[DFT-HSE06] Mg8Bi [I4/mmm], (1 0 0) surface, 9.7 Å film: work function φ = 3.53 eV
[DFT-r2SCAN] Ca2Pt2Cd [Immm], (0 1 0) surface, 5.8 Å film: work function φ = 3.60 eV
[WC] VNi [P4/nmm], (0 0 1) surface, 10.8 Å film: work function φ = 3.26 eV
[HISS] zirconium monosulfide, slab cut parallel to the (100) plane, about 9 Å thick: work function φ = 3.15 eV
[DFT-r2SCAN] YGeS [P4/nmm], (1 0 1) surface, 10.3 Å film: work function φ = 4.33 eV
[HISS] LaIrAs2, slab cut parallel to the (11-20) plane, about 10 Å thick (on the ordered crystal's own axes): work function φ = 3.88 eV
[HSE12] Ti6CN2O3 [C2/m], (1 0 0) surface, 19.1 Å film: work function φ = 2.00 eV
[WC] IrSbP [P21/c], (0 0 1) surface, 8.6 Å film: work function φ = 4.75 eV
[WC] CoNiAs [F-43m], (110) surface, 3.8 Å film: work function φ = 4.63 eV
[DFT-r2SCAN] FeIr2Rh [I-4m2], (1 0 0) surface, 7.5 Å film: work function φ = 5.01 eV
[DFT-HSE06] MgYAu4Zn2 [R-3m], (11-20) surface, 11.2 Å film: work function φ = 4.18 eV
[vdW-DF3-opt1] ZrCoBC [P4/nmm], (100) surface, 10.1 Å film: work function φ = 4.56 eV
[optB88-vdW] MgRuGa, slab cut parallel to the (110) plane, about 14 Å thick: work function φ = 4.06 eV
[DFT-PBEsol] Mg4AgCu [I422], (1 0 0) surface, 16.2 Å film: work function φ = 3.53 eV
[DFT-PBEsol] ScCoBN [P4/nmm], (1 0 0) surface, 9.9 Å film: work function φ = 4.12 eV
[WC] Ag3Cu [P4/mmm], (110) surface, 6.0 Å film: work function φ = 4.28 eV
[HISS] TiTa2W2Mo4 [C2/m], (100) surface, 12.8 Å film: work function φ = 4.35 eV
[WC] Ti2Pd2Sn [R-3m], (0001) surface, 14.2 Å film (remark: doubtful): work function φ = 3.80 eV
[DFT-PBEsol] Ba2PdAu6Si [R-3m], (10-10) surface, 7.6 Å film: work function φ = 4.07 eV
[r2SCAN+SOC] TaV2Si6 [C222], (0 0 1) surface, 19.2 Å film: work function φ = 4.31 eV
[DFT-HSE06] Mg5ZnGa6 [Immm], (0 0 1) surface, 19.0 Å film: work function φ = 3.86 eV
[DFT-r2SCAN] NiBi4 [P4/nbm], (1 0 0) surface, 9.7 Å film: work function φ = 3.66 eV
[DFT-r2SCAN] Nb5Ni, slab cut parallel to the (010) plane, about 13 Å thick ({110} on the underlying cubic axes): work function φ = 4.60 eV
[DFT-r2SCAN] HfRuSi [Pnma], (100) surface, 15.9 Å film: work function φ = 4.74 eV
[r2SCAN+D3(BJ)-ATM] Ru3CuAl2 [P-3m1], (10-10) surface, 10.9 Å film: work function φ = 4.70 eV
[DFT-PBEsol] Ni2CuAl4 [R3m], (11-20) surface, 6.9 Å film: work function φ = 4.29 eV
[DFT-PBEsol] ScRuIn [P-62m], (10-10) surface, 10.9 Å film: work function φ = 4.28 eV
[DFT-r2SCAN] ordered In0.5Ga0.5S0.75Se0.25, germanium substituting for gallium (next to 1 In and 3 S) in a sheet, 25% Ge (remark: doubtful): work function φ = 4.64 eV
[SCAN+rVV10] Ti6ZnAs2 [P-62m], (10-10) surface, 5.9 Å film: work function φ = 3.99 eV
[vdW-DF-C09] ScPdP [Pnma], (0 0 1) surface, 11.2 Å film: work function φ = 2.95 eV
[HSEsol] GaB2P2Sb [P3m1], (11-20) surface, 5.4 Å film: work function φ = 5.23 eV
[DFT-r2SCAN] CuIn [I4/m], (1 0 0) surface, 14.1 Å film: work function φ = 4.20 eV